| crystal | symmetry | system | functional | remark | result | observed |
|---|---|---|---|---|---|---|
| diamond cubic Si | - | bismuth–nitrogen defect pair (Bi_Si–Nᵢ), q = +1, point group Cs | RPBE at r²SCAN's lattice | - | average distance between the defect N and its 3 neighbouring Si atoms in a supercell of 64 lattice sites sampled at a single k-point 1.745 Å | - |
| cleavage of the Ga(SiCl₃)Cl–Cl bond in gas-phase Ga(SiCl₃)Cl₂ | - | - | PBE0-D3(BJ)//ωB97X-D3(BJ) | not checked against measurements | 0 K bond dissociation energy 4.13 eV | - |
| non-crystalline Ga-Zn oxide of metal composition Ga:Zn = 5:1 | - | Zn atom (bonded to 4 O; 3.14 Å from the defect) at an O vacancy holding two H (charge +2; as one H on metal and a hydroxyl; the missing O was bonded to 3 Ga; nearest metals Ga at 1.8 Å, Ga at 1.9 Å, Ga at 2.2 Å, Ga at 3.4 Å and Ga at 3.7 Å) | LAK on r²SCAN geometries | such values missed their lab check; a learned potential made the glass | ⁶⁷Zn NMR quadrupolar coupling parameter C_Q 22.5 MHz | - |
| GaNiLa | P2₁/c | r²SCAN geometry, a < b < c setting | LAK + Boltzmann transport with a constant mean free path | not checked against measurements | transverse ordinary magnetoresistance Δρ/ρ0 (three-axis mean, B × mean free path = 100 T·nm) 2.7 %; transverse ordinary magnetoresistance Δρ/ρ0 (three-axis mean, B × mean free path = 1000 T·nm) 74 %; orbital Δρ/ρ (B ∥ I, three-axis average, Bℓ = 100 T nm) 1.2 %; orbital Δρ/ρ (B ∥ I, three-axis average, Bℓ = 1000 T nm) 20 % | - |
| gaseous WCl3⁺ | - | triplet, cation of: tungsten trichloride | ωB97X-D3(BJ) | a ground state's spin is unsure | Hirshfeld atomic charge of W 0.74 e; minimum Hirshfeld charge on a single Cl atom 0.05 e; most positive Hirshfeld charge on a single Cl atom 0.11 e; spin population (Hirshfeld) of the tungsten atom 1.80; minimum Hirshfeld spin population on any Cl atom 0.02; maximum Hirshfeld net spin (α − β) at any one chlorine centre 0.15 | - |
| rutile modification of TiO₂ | - | (100)-oriented film, in-plane lattice parameters fixed to those of WO₂, space group C2 | r²SCAN+rVV10 | not checked against measurements; one mode may be slightly unstable | O character of the VBM 0.93; Ti character of the VBM 0.07; Ti contribution to the conduction band minimum 0.92; O contribution to the conduction band minimum 0.08 | - |
| α-quartz SiO2 | P3221 | Fe on Si's site, charge -1, spin 5/2, about C2 symmetry, nucleus: Si with 4 O at 1.58 to 1.63 Å, 3.15 Å from the atom with the most spin, mean of 2 alike | HSE06 | the isotropic part lacks core polarization | ²⁹Si isotropic hyperfine coupling constant -5.87 MHz; axial spin-dipolar term b of the ²⁹Si A-tensor (A∥ = a_iso + 2b) -0.72 MHz | - |
| gas-phase ligand exchange between TaI₅ and AlCl₃ to form TaClI₄ and AlCl₂I | - | - | ωB97X-D3(BJ) | - | ΔS_rxn at 298 K and 1 bar 19.2 J/(mol K); ZPE contribution to the enthalpy of reaction 0.1 kJ/mol | - |
| the gas-phase protolysis WOCl4 + (CH3)2NNH2 → WO(CH3N(CH3)NH)Cl3 + HCl | - | - | ωB97M-V//ωB97X-D3(BJ) | this method missed its lab check on activation energies | enthalpy of activation at 298 K (singlet pathway, from separated reactants) -35.8 kJ/mol | - |
| the reaction MoO2Br2* → MoO2Br* + Br* on Mo(110) precovered with 5.3 Br per nm² | - | 1.12 nm² cell | harmonic transition-state theory on rev-vdW-DF2 | this method missed its lab check on clean surfaces' barriers; the layer rearranges into a higher form than its reference, and a lower one may exist; the barrier may be too high, as the path starts above the reactants' lowest state; may be too fast, as any rise to the separated fragments isn't counted | base-10 logarithm of the forward reaction rate constant in s⁻¹ at 200 °C 7.8; base-10 logarithm of the forward reaction rate constant in s⁻¹ at 300 °C 8.6; base-10 logarithm of the forward reaction rate constant in s⁻¹ at 400 °C 9.2 | - |
| cation–anion codoped Pca2₁ ZrO₂ (Al on 6.25% of cation sites, F on 3.12% of anion sites) | - | zero stress, single Zr₃₀Al₂O₆₂F₂ SQS, single domain, axis 1 ∥ long axis, axis 3 ∥ P (fluorite reference) | LDA | not checked against measurements | stiffness coefficient C44 69 GPa; stiffness coefficient C55 66 GPa; stiffness coefficient C66 113 GPa | - |
| elementary step CH₃C(O)CCHC(CCH)CH(CH)CH₂* + * → CH₃C(O)CCHC(CCH)CH(C)CH₂* + H* on Ru(10-15) | - | - | harmonic transition-state theory on r²SCAN+rVV10//rev-vdW-DF2 | the same calculation in rev-vdW-DF2 missed its lab check on barriers | base-10 logarithm of the forward reaction rate constant in s⁻¹ at 200 °C 9.8; base-10 logarithm of the forward reaction rate constant in s⁻¹ at 300 °C 10.5; base-10 logarithm of the forward reaction rate constant in s⁻¹ at 400 °C 10.9; log10 of the reverse rate constant in s⁻¹ at 300 °C, per site at unit coverages 7.0 | - |
| amorphous InGaZnO4 of low density (5.24 g/cm³) | - | O atom (bonded to 1 In and 3 Zn; 2.84 Å from the defect) at an O vacancy holding two H (charge +2; as one H on metal and a hydroxyl; the missing O was bonded to 1 In, 1 Ga and 1 Zn; nearest metals Ga at 1.6 Å, Zn at 2.0 Å, Zn at 3.0 Å, In at 3.0 Å and In at 3.6 Å) | r²SCAN | not checked against measurements; a learned potential made the glass; without the cell's charged background, about 0.2 eV higher per unit of positive charge; with the core hole its sign may differ | O 1s XPS binding energy shift (initial-state approximation) referenced to the mean of all O sites in the defect-free film 0.54 eV; initial-state O 1s core-level binding energy shift relative to the same atom in the defect-free structure 0.28 eV | - |
| coherently strained Fe on Os(0001) | - | - | r²SCAN+rVV10 | - | smaller principal misfit strain relative to its own bcc (110) plane (tensile positive) -4.4 %; higher principal in-plane strain of the film from lattice mismatch, relative to its own bcc (110) (tensile > 0) 17.1 %; lattice mismatch strain of the film against fcc (111) at the same volume per atom (positive if the film is stretched) 7.4 % | - |
| B in place of one Si atom in the top plane of the Si/Ti-terminated C54-TiSi2(131) surface | - | indexed with a < b < c, B off-site after relaxation | rev-vdW-DF2 | - | B height above the topmost atoms of the clean surface -1.12 Å; B displacement from the ideal lattice site 1.35 Å; nearest-neighbor B–Si distance 2.02 Å; nearest-neighbor B–Ti distance 2.41 Å; Bader net atomic charge Q(B) -1.59 e; maximum host-atom displacement 0.25 Å | - |
| gaseous FeCpH(CO)2 | - | name: dicarbonyl(cyclopentadienyl)hydridoiron | ωB97X-D3(BJ) | - | Hirshfeld atomic charge of Fe 0.00 e; Hirshfeld partial charge on the cyclopentadienyl (Cp) ligand 0.09 e; Hirshfeld charge of the monatomic H ligand on the Fe center -0.06 e; Hirshfeld charge per carbonyl ligand -0.02 e | - |
| α-quartz GeO₂ | P3₁21 | substitutional fluorine on the oxygen site (F_O), charge 0, spin 1/2, about C1 symmetry, nucleus: O with 2 Ge at 1.73 to 1.78 Å, 1.78 Å from the atom with the most spin | DD-PBE0 on HSE06 geometries | this charge is never the stable one | ¹⁷O isotropic hyperfine coupling constant -87.1 MHz; anisotropic ¹⁷O hyperfine coupling constant b (A∥ = a + 2b) -13.8 MHz; electric quadrupole interaction constant eQV_zz/h of O-17 -7.56 MHz; ∫(ρ↑ − ρ↓) dV over the atom's Voronoi cell 0.083 electrons | - |
| dissociation of adsorbed AlH₂Cl into AlH₂* and Cl* on Al-terminated RuAl(100) | - | - | harmonic transition-state theory on rev-vdW-DF2 | this method missed its lab check on barriers | base-10 logarithm of the forward reaction rate constant in s⁻¹ at 200 °C 7.5; base-10 logarithm of the forward reaction rate constant in s⁻¹ at 300 °C 8.4; base-10 logarithm of the forward reaction rate constant in s⁻¹ at 400 °C 9.0; log10 of the reverse rate constant in s⁻¹ at 300 °C, per site at unit coverages 9.5; log10 of the reaction probability per gas-surface collision at 300 °C 0.0 | - |
| amorphous InGaZnO_x (In/Ga/Zn molar ratio 3/2/1) | - | O atom (bonded to 3 In at 2.03 to 2.12 Å), pristine, quenched model 1 | HSE06 on r²SCAN geometries | such values missed their lab check; a learned potential made the glass; the sign means little, as η is near 1 | ¹⁷O QCC (C_Q) 5.22 MHz | - |
| the gas-phase reaction Hf(SiH3)(OMe)3 → Hf(SiH3)(OMe)2 + OMe | - | - | a collision-limit estimate on ωB97M(2)//PBE0-D3(BJ) | not checked against measurements | log10(k∞,max/s⁻¹) at 200 °C -38.5; log10(k∞,max/s⁻¹) at 300 °C -28.3; log10(k∞,max/s⁻¹) at 400 °C -21.1 | - |
| amorphous Al2O3 with 7.2 OH per nm² | - | reaction Mo(CO)6 → Mo(CO)5* + CO at a full inhibitor layer of (dimethylamino)trimethylsilane (bound by SiMe3(NMe2) + H* → SiC3H9* + C2H7N; 2.7 per nm²), less one molecule per cell,, 1.11 nm² cell | ωB97M-V//r²SCAN+rVV10 | not checked against measurements; one patch of a glass that a learned potential made; the slab has a lower form | TS energy relative to separated reactants 0.55 eV; energy barrier with respect to the adsorbed state 1.30 eV; ΔE, separated reactants → adsorbed products -0.40 eV; ΔE, separated reactants → separated products -0.09 eV | - |
| W | Im-3m | hop of a single Al impurity into an adjacent W vacancy, migration path of 2.74 Å, initial-to-final site vector (0.5, 0.5, 0.5) in crystal coordinates | GGA-PBEsol | not checked against measurements | saddle-point energy relative to the initial state 0.59 eV | - |
| F-loss channel forming SiH₂F⁻ in DEA to gaseous SiH₂F₂ | - | - | r²SCAN-D4//ωB97X-D3(BJ) | not checked against measurements | minimum energy thermochemically required for the reaction at 0 K 5.33 eV | - |
| Si0.5Ge0.5(100)-(2×1), with one H on each dimer atom | - | etch step (*Ge)(*GeH)(*Si)SiH + HCl(g) → (*Ge)(*GeH)(*Si)SiCl + H2(g) (HCl replacing H), at a site where one Si atom starts bonded to H at 1.49, Si at 2.36, Ge at 2.40, Ge at 2.45 Å, 1.22 nm² cell | RPBE//r²SCAN+rVV10 | not checked against measurements; one random arrangement of the alloy | reactant adsorption energy before reaction (negative means binding) 0.16 eV; E_rxn, isolated reactants to isolated products -0.67 eV; E(adsorbed products) − E(separated reactants) -0.64 eV; E_des of the gaseous product -0.03 eV | - |
| gas-phase reaction [AlCl2(OMe)]2 → 2 AlCl2(OMe) | - | - | a collision-limit estimate on r²SCAN-D4//PBE0-D3(BJ) | not checked against measurements | log10(k∞,max/s⁻¹) at 200 °C -11.1; log10(k∞,max/s⁻¹) at 300 °C -5.5; log10(k∞,max/s⁻¹) at 400 °C -1.6 | - |
| isolated system of one neutral krypton atom and one neutral niobium atom | - | lowest-energy state found, zero impact parameter, as a function of c.m. collision energy | scalar-relativistic LDA | not checked against measurements | distance of closest approach r0 at E = 1 eV 2.159 Å; distance of closest approach r0 at E = 3 eV 1.984 Å; distance of closest approach r0 at E = 10 eV 1.730 Å; distance of closest approach r0 at E = 30 eV 1.460 Å; distance of closest approach r0 at E = 100 eV 1.159 Å; distance of closest approach r0 at E = 300 eV 0.894 Å | - |
| polar orthorhombic (Pca21) Hf0.5Zr0.5O2 with Mg on 3.12% of the cation sites and compensating vacancies on 1.56% of the O sites | - | (111) film at -1% biaxial strain, one quasi-random Zr16Hf15MgO63 cell | r²SCAN+rVV10 | - | volume per cation 33.16 Å3; average polar anion displacement relative to the fluorite structure 0.278 Å; average in-plane stress (positive = tensile, negative = compressive) -3.5 GPa | - |
| monoclinic (P21/c) ZrO2 with Dy on 12.5% of the cation sites and compensating vacancies on 3.12% of the O sites | - | stress-free, one quasi-random Zr28Dy4O62 cell | LDA | - | mean strain-clamped static permittivity, electronic plus ionic 19.1; minimum principal value of the static relative permittivity tensor at fixed strain 16.4; intermediate principal component of the static permittivity tensor (clamped) 19.5; largest principal static relative permittivity ε^S 21.3 | - |
| B-substituted wurtzite AlN (8.33% cation-site substitution) | - | (0001) layer biaxially strained by -3%, one Al₄₄B₄N₄₈ quasirandom cell, no configurational averaging | r²SCAN+rVV10 | - | effective number of nearest neighbors of Al 4.0; mean bond length around Al 1.854 Å; effective number of nearest neighbors of B 3.9; mean bond length around B 1.630 Å; effective number of nearest neighbors of N 3.8; mean bond length around N 1.822 Å | - |
| nickeline (NiAs) | P63/mmc | - | GGA-PBEsol | the lattice has imaginary phonons at 295 K in one or more functionals | lattice parameter a 3.5995 Å; c-axis length 4.9441 Å | a = 3.62, c = 5.04 Å (NiAs type) |
| B-Ta2O5 | C2/c | Sb on Ta's site | r²SCAN with HSE06 band edges + a polaron self-interaction correction | the host's gap is unsure | (+/0) donor level above the valence band 0.82 eV; donor ionization energy (+/0) 3.92 eV | - |
| molybdenum cluster (n = 3) on a monolayer MoSe₂ support | - | unreacted on the surface | rev-vdW-DF2 | the same calculation in r2SCAN+rVV10 missed its lab check; rests on an intact structure that is metastable against reacting with the surface; the flat form isn't level | energy of the heaped or upright form less the flat-lying form 0.02 eV | - |